{"formula": "MnCo5", "sg": "P4/mmm", "case": "(110) surface, 10.3 Å film", "xc": "r2SCAN meta-GGA", "remark": "doubtful", "electron work function [eV]": 4.35}
{"formula": "ZnAgPtSc", "case": "slab model of the (110) surface, thickness ~9 Å, Au replacing the outermost Ag atoms", "xc": "r2SCAN meta-GGA", "electron work function [eV]": 4.21}
{"formula": "tetragonal RhIr₂ (101) surface", "sg": "I4/mmm", "case": "10.5 Å thick film", "xc": "rSCAN", "electron work function [eV]": 5.09}
{"formula": "tetragonal PdRu₄Ti₅ (101) surface", "sg": "P4/mmm", "case": "9.0 Å thick film", "xc": "rev-vdW-DF2", "electron work function [eV]": 4.10}
{"formula": "trigonal PdIr₅ (101̄0) surface", "sg": "P3̄m1", "case": "7.0 Å thick film", "xc": "BLYP", "electron work function [eV]": 4.74}
{"formula": "NbTi₂C", "case": "slab model of the (100) surface, slab thickness of about 10 Å, surface indexed in the ordered cell", "xc": "HSE12s", "electron work function [eV]": 4.08}
{"formula": "RuRhAlSi", "sg": "F-43m", "case": "(110) surface, 10.4 Å film", "xc": "HSE12s", "electron work function [eV]": 4.92}
{"formula": "rhombohedral GaCr₂C (112̄0) surface", "sg": "R3m", "case": "4.2 Å thick film", "xc": "DFT (PBEsol)", "electron work function [eV]": 4.13}
{"formula": "NbTa₂AsP₂", "case": "slab model of the (010) surface, ~15 Å slab cut parallel to the {10-10} planes of the hexagonal parent structure", "xc": "BEEF-vdW", "electron work function [eV]": 4.41}
{"formula": "hexagonal In₃Ag (112̄0) surface", "sg": "P6̄m2", "case": "9.7 Å thick film", "xc": "SCAN+rVV10", "remark": "doubtful: the cells may differ in a second way, such as a distortion that only some of them made, so their differences needn't come from the stated change", "electron work function [eV]": 4.11}
{"formula": "tetragonal In₂Pd₄Ca (100) surface", "sg": "P4₂/mnm", "case": "3.9 Å thick film", "xc": "optB88-vdW", "electron work function [eV]": 4.27}
{"formula": "tetragonal BiSr₂F₂ (101) surface", "sg": "I4/mmm", "case": "15.5 Å thick film", "xc": "HSEsol", "remark": "doubtful", "electron work function [eV]": 2.05}
{"formula": "trigonal TiWSi₂C₄ (112̄0) surface", "sg": "P3m1", "case": "7.9 Å thick film", "xc": "r2SCAN meta-GGA", "electron work function [eV]": 4.19}
{"formula": "BaCaAs2", "sg": "P-6m2", "case": "(11-20) surface, 14.2 Å film", "xc": "r2SCAN meta-GGA", "remark": "doubtful", "electron work function [eV]": 2.71}
{"formula": "La2Ir", "sg": "P-3m1", "case": "(10-10) surface, 14.6 Å film", "xc": "DFT (PBEsol)", "electron work function [eV]": 2.65}
{"formula": "Nb2Mo3S7Se3", "sg": "Cm", "case": "sheet, 2 layers", "xc": "optB88-vdW", "remark": "doubtful", "electron work function [eV]": 6.08}